{"compound": "HexSH adsorbed on TiN(111), with a full layer of O in the places of the next N", "system": "not dissociated, surface concentration 0.68E14 cm-2", "method": "r2SCAN+rVV10", "remark": "an idealized termination", "shortest bond from adsorbate S to surface Ti [Å]": 2.67, "largest change in S-C bond length on adsorption [Å]": 0.014}
{"compound": "α-alumina", "system": "defect pair of substitutional carbon on the oxygen site and interstitial hydrogen, charge +3, atom: Al with 5 O at 1.79 to 1.92 Å and 1 H at 1.82 Å, 1.8 Å from the defect", "method": "HSE06 ΔSCF on r2SCAN geometries", "remark": "such values missed their lab check, which had only other elements", "core-level Al 2p binding-energy shift (relative to the perfect crystal) [eV]": 1.49}
{"compound": "bare Ru(0001) slab", "system": "butylamine adsorbed, surface cell area 1.01 nm²", "method": "transition-state theory on optB88-vdW//r2SCAN+rVV10", "remark": "not checked against measurements", "Arrhenius activation energy of molecular desorption (250 °C) [eV]": 1.58, "log10 of the rate constant of molecular desorption in s⁻¹ (150 °C)": -0.7, "log10 of the rate constant of molecular desorption in s⁻¹ (250 °C)": 2.9, "log10 of the rate constant of molecular desorption in s⁻¹ (350 °C)": 5.3, "log10 of the rate constant of molecular desorption in s⁻¹ (450 °C)": 7.1}
{"compound": "bare W(110)", "system": "reaction HfCp(NMe2)3 → C11H22HfN3* + H* (by C-H scission; HfCp(NMe2)3 = (cyclopentadienyl)tris(dimethylamido)hafnium) at a full inhibitor layer of bis(dimethylamino)dimethylsilane (bound by SiMe2(NMe2)2 → SiC4H12N* + C2H6N*; 1.3 per nm²), less one molecule per cell,, 1.48 nm² cell", "method": "rev-vdW-DF2//r2SCAN+rVV10", "remark": "not checked against measurements", "reaction energy (from the separated reactants to the adsorbed products) [eV]": -2.14}
{"compound": "H_i in a-Ga-Zn-O (Ga:Zn = 1:2)", "system": "sample #7, 156 atoms", "method": "HSE06 (relaxed in HSE06) + transition-state theory with r2SCAN prefactors", "remark": "a learned potential made the glass; the activation energy is too high, to judge by measurements", "log10 of the defect's diffusivity in cm²/s (charge +1, at 100 °C)": -20.7, "log10 of the defect's diffusivity in cm²/s (charge +1, at 200 °C)": -16.6, "log10 of the defect's diffusivity in cm²/s (charge +1, at 300 °C)": -13.9, "log10 of the defect's diffusivity in cm²/s (charge +1, at 400 °C)": -12.0}
{"compound": "RuCpEt(CO)2 adsorbed on Si(100)-(2×1), with one Cl on each dimer atom", "system": "not dissociated, surface concentration 0.85E14 cm-2", "method": "HSE06-D3//r2SCAN+rVV10", "remark": "not checked against measurements", "adsorption energy (negative if bound) [eV]": -0.52}
{"compound": "monoclinic gallium oxide", "system": "defect pair of substitutional titanium on the gallium site and an oxygen interstitial, charge +1, at a 6-fold site of Ga and a 3-fold site of O, C1 symmetry, local vibrational mode: the only one, mainly a stretch of O-O", "method": "HSE06 at r2SCAN's lattice", "remark": "its lab check passed, but had no case like this", "harmonic wavenumber [cm-1]": 990}
{"compound": "one Y atom on free-standing monolayer 1T-TiS2 with two S vacancies, one in each face and as close as they can be", "system": "at its deepest site", "method": "r2SCAN+rVV10", "remark": "the spin state depends on the k-mesh", "Hirshfeld moment of Y [μB]": 0.06, "net spin moment [μB]": 5}